Computed values

## ZrSSe (Se-Zr-S from the top) on GaSe in the AbbA AcB stacking, sites labeled bottom to top, uppercase for anions and lowercase for cations, strained to the same lattice parameter
HSE06-D3(BJ) on r2SCAN+rVV10 geometries results
remark: not checked against measurements
electrostatic potential step Δφ across the slab (vacuum above minus below): -139.3 mV

## freestanding Hf0.5Zr0.5O2 membrane with (101) faces and 6 cation layers, derived from the tetragonal P42/nmc polymorph, Miller indices for a 3.6 × 3.6 × 5.2 Å cell, alternating Hf and Zr planes, unpassivated, 2 Ga_Hf + 1 V_O per 45 Å² cell, dopants in the subsurface cation layer
one-shot HSE06 on r2SCAN+rVV10 orbitals and geometries results
remark: the same calculation in r2SCAN+rVV10 missed its lab check; the doped film is only metastable; the doped film is only metastable with the dopants in the middle
E_seg of Ga from mid-film, negative = favorable: -0.381 eV per Ga

## Mo3Si (Pm-3n), Ge migration by the vacancy mechanism, on Mo's site, paired with a vacancy of Mo
PBEsol on r2SCAN geometries results
remark: the same calculation in r2SCAN missed its lab check; an upper bound
extrinsic diffusion activation energy (fixed vacancy concentration): 1.65 eV

## gas-phase reaction SiH[N(CH3)2]3 + GeH4 → SiH2[N(CH3)2]2 + GeH3N(CH3)2
ωB97X-D3(BJ) results
entropy of activation at 298 K and 1 bar (singlet pathway, from separated reactants): -166.8 J/(mol K)
zero-point energy correction to the activation enthalpy from separated reactants (singlet pathway): 11.4 kJ mol⁻¹

## pre-reaction complex of the gas-phase protolysis BBr2NH2 + NH3 → BBr(NH2)2 + HBr, singlet state
ωB97X-D3(BJ) results
entropy relative to the separated reactants at 298 K and 1 bar: -143.7 J/(mol K)
sum of Hirshfeld atomic charges Σq over the fragment from reactant 1: -0.40 e

## wz-AlN:Sr,Hf with 25% Sr and 25% Hf as percentages of all cation sites, no applied stress, one quasirandom Al24Sr12Hf12N48 supercell, single-domain homogeneous reversal by way of the h-BN-type structure
DFT (PBEsol) results
remark: the same calculation in r2SCAN+rVV10 missed its lab check; real films switch at far lower fields
forward intrinsic coercive field (maximum-slope estimate from the switching path): 25.8 MV/cm
intrinsic coercive field from the maximum slope of the switching path, backward: 16.4 MV/cm

## clean anatase-TiO2(101) slab, surface Ti atom (bonded to 5 O, and to S of the adsorbate; 0.8 Å below the adsorbate-free surface's top heavy atom) beside intact adsorbed MeSH, θ = 0.86 nm⁻²
HSE06 ΔSCF on r2SCAN+rVV10 geometries results
remark: its lab check passed, but had no case like this; less sure for a transition metal in a compound
Ti 2p3/2 core-level shift with respect to the substrate line: -0.17 eV

## (101) face of α-cristobalite (SiO2) bearing 4.9 single silanols (≡Si–OH) per square nanometre, reaction O-Sn(NMe2)3* + N2H4 → O-Sn(NMe2)2(NHNH2)* + HNMe2 (co-reactant's ligand exchange; following O-H* + Sn(NMe2)4 → O-Sn(NMe2)3* + HNMe2; the grafted Sn is bonded to one O of the surface), calculated in a cell of 1.63 square nanometers
r2SCAN+rVV10 results
ΔZPE (adsorbed reactants → transition state): -0.07 eV
ZPE contribution to the barrier height measured from the separated reactants: -0.01 eV
ΔZPE of adsorption prior to reaction: 0.06 eV
zero-point energy correction to the reaction energy (separated reactants to separated products): 0.05 eV